Calculated properties

Compound; Case; Theory; Remark; Result
amorphous Si3N4 with 4.3 NH2 and 4.3 NH per nm²; "C atom (in a molecule with no bond to the surface; bonded to 3 H and N; one of 2 alike) of intact adsorbed SiMe3(NMe2), coverage 0.86 per nm²"; r²SCAN+rVV10; "one small patch, and a learned potential made the glass; the surface is metastable, as it has a lower form"; "shortest C-H bond distance 1.09 Å; longest C–H bond length 1.10 Å; internuclear distance of the carbon-nitrogen bond 1.46 Å; height above the topmost non-hydrogen atom of the adsorbate-free surface 1.2 Å"
hydroxylated monoclinic ZrO2(-111), with 4.5 bridging OH per nm²; "C atom (in C4H11N2Zr; bonded to 3 H and N; one of 3 alike) of the adsorbed product of the step O-Zr(NMe2)3* → O-Zr(NMe2)(NMeCH2)* + HNMe2 (earlier: Zr(NMe2)4 binds at O-H and loses NMe2 as HNMe2), coverage 0.75 per nm²"; r²SCAN+rVV10; the product may have lower forms; "shortest C-H bond distance 1.09 Å; longest C–H bond length 1.10 Å; internuclear distance of the carbon-nitrogen bond 1.46 Å; height above the topmost non-hydrogen atom of the adsorbate-free surface 1.6 Å"
Si(100)-(2×1):Cl with Cl–Si–Si–Cl dimers; "C atom (in C6H18AlN3; bonded to 3 H and N; C-N 1.49 Å; one of 2 alike) of reacted Al(NMe2)3 (turned into C6H18AlClN3 (with Cl from the slab, on Si)), adsorbed at a surface density of 0.85 × 10¹⁴ per cm²"; r²SCAN+rVV10; other products may be lower; "shortest C-H bond distance 1.08 Å; longest C–H bond length 1.10 Å; height above the topmost non-hydrogen atom of the adsorbate-free surface 0.0 Å"
a-InGaZnO4 with OH coverage of 6.9 nm⁻²; "C atom (bonded to 3 H and N; C-N 1.46 Å; one of 2 alike) of intact adsorbed Hf(NEtMe)4, adsorbed at a surface density of 0.43 × 10¹⁴ per cm²"; r²SCAN+rVV10; "one small patch, and a learned potential made the glass; the surface is metastable, as it has a lower form; at best metastable, as a reacted form is lower"; "shortest C-H bond distance 1.09 Å; longest C–H bond length 1.10 Å; height above the topmost non-hydrogen atom of the adsorbate-free surface 0.0 Å"
dehydrated a-SiO2 surface carrying free OH groups (1.4 per nm²) alongside strained, exposed Si atoms; "C atom (bonded to 3 H and N; one of 4 alike) of intact adsorbed Zr(NEtMe)4, adsorbed at a surface density of 0.69 × 10¹⁴ per cm²"; r²SCAN+rVV10; "one small patch, and a learned potential made the glass; the surface is metastable, as it has a lower form; at best metastable, as a reacted form is lower"; "shortest C-H bond distance 1.09 Å; longest C–H bond length 1.10 Å; internuclear distance of the carbon-nitrogen bond 1.45 Å; height above the topmost non-hydrogen atom of the adsorbate-free surface 1.7 Å"
hydroxyl-covered monoclinic HfO2(-111) with OH densities of 2.3 nm⁻² (terminal) and 2.3 nm⁻² (bridging); "C atom (in C16H41HfN4; bonded to 2 H, N and C; C-N 1.48 Å, C-C 1.52 Å; one of 3 alike) of reacted Hf(NEt2)4 (turned into C16H41HfN4 (with H from the slab, on O)), adsorbed at a surface density of 0.57 × 10¹⁴ per cm²"; r²SCAN+rVV10; other products may be lower; "shortest C-H bond distance 1.09 Å; longest C–H bond length 1.11 Å; height above the topmost non-hydrogen atom of the adsorbate-free surface 1.3 Å"
hydroxylated wurtzite ZnO(0001), with 5.6 bridging OH per nm²; "C atom (in C4H13N2Si; bonded to 3 H and N; one of 4 alike) of the adsorbed product of the step O-H* + SiH(NMe2)3 → O-SiH(NMe2)2* + HNMe2, coverage 0.92 per nm²"; r²SCAN+rVV10; "the slab has an unscreened polarization field; the product may have lower forms"; "shortest C-H bond distance 1.09 Å; longest C–H bond length 1.11 Å; internuclear distance of the carbon-nitrogen bond 1.45 Å; height above the topmost non-hydrogen atom of the adsorbate-free surface 1.8 Å"
bare GaAs(110); "C atom (bonded to 3 H and N; one of 10 alike) of intact adsorbed Ta(NMe2)5, coverage 0.74 per nm²"; r²SCAN+rVV10; -; "shortest C-H bond distance 1.09 Å; longest C–H bond length 1.10 Å; internuclear distance of the carbon-nitrogen bond 1.46 Å; height above the topmost non-hydrogen atom of the adsorbate-free surface 3.3 Å"
(0001)-oriented α-Al2O3 with its surface hydroxylated to 15.3 bridging OH per nm²; "C atom (in a molecule with no bond to the surface; bonded to 3 H and N; one of 4 alike) of intact adsorbed Mo(NtBu)2(NMe2)2, adsorbed at a surface density of 0.73 × 10¹⁴ per cm²"; r²SCAN+rVV10; -; "shortest C-H bond distance 1.09 Å; longest C–H bond length 1.10 Å; internuclear distance of the carbon-nitrogen bond 1.45 Å; height above the topmost non-hydrogen atom of the adsorbate-free surface 3.1 Å"
bare Cu2O(111); "C atom (bonded to 3 H and N; one of 2 alike) of intact adsorbed SiMe3(NMe2), coverage 0.81 per nm²"; r²SCAN+rVV10; "another termination may be more stable; the surface is metastable, as it has a lower form"; "shortest C-H bond distance 1.09 Å; longest C–H bond length 1.10 Å; internuclear distance of the carbon-nitrogen bond 1.49 Å; height above the topmost non-hydrogen atom of the adsorbate-free surface 2.0 Å"
adsorbate-free Cu(111); "C atom (bonded to 3 H and N; one of 4 alike) of intact adsorbed W(NtBu)2(NMe2)2, adsorbed at a surface density of 0.67 × 10¹⁴ per cm²"; r²SCAN+rVV10; -; "shortest C-H bond distance 1.09 Å; longest C–H bond length 1.10 Å; internuclear distance of the carbon-nitrogen bond 1.47 Å; height above the topmost non-hydrogen atom of the adsorbate-free surface 2.8 Å"
bare NiSi (010) substrate (Pnma axes, b < a, c); "C atom (bonded to 2 H, N and C; one of 4 alike) of intact adsorbed Zr(NEtMe)4, adsorbed at a surface density of 0.44 × 10¹⁴ per cm²"; r²SCAN+rVV10; "the thin slab distorts; the surface is metastable, as it has a lower form; partly dissociated, with a bond stretched by over 18%"; "shortest C-H bond distance 1.09 Å; longest C–H bond length 1.10 Å; internuclear distance of the carbon-nitrogen bond 1.47 Å; C–C bond length 1.53 Å; height above the topmost non-hydrogen atom of the adsorbate-free surface 5.1 Å"
adsorbate-free Pd(111); C atom (bonded to 2 H, C and S) of intact adsorbed EtSH, adsorbed at a surface density of 0.95 × 10¹⁴ per cm²; r²SCAN+rVV10; -; "shortest C-H bond distance 1.09 Å; longest C–H bond length 1.10 Å; C–C bond length 1.51 Å; internuclear distance of the carbon-sulfur bond 1.84 Å; height above the topmost non-hydrogen atom of the adsorbate-free surface 3.1 Å"
adsorbate-free Pt(111); "C atom (in C2H6N; bonded to 3 H and N; one of 2 alike) of the adsorbed product of the step SiMe3* → SiMe2* + Me* (earlier: SiMe3(NMe2) dissociates at its bond to NMe2), adsorbed at a surface density of 0.94 × 10¹⁴ per cm²"; r²SCAN+rVV10; "the program warned about the relaxation's electronic state; the product may have lower forms"; "shortest C-H bond distance 1.09 Å; longest C–H bond length 1.10 Å; internuclear distance of the carbon-nitrogen bond 1.47 Å; height above the topmost non-hydrogen atom of the adsorbate-free surface 2.7 Å"